wurtzite-type AlN with boron substituted on 8.33% of the cation sites ((0001) film, -1% epitaxial strain, one Al44B4N48 SQS supercell) was studied in DFT (LDA) (remark: not checked against measurements), where its a-axis length equals 3.015 Å and its lattice constant c equals 4.905 Å.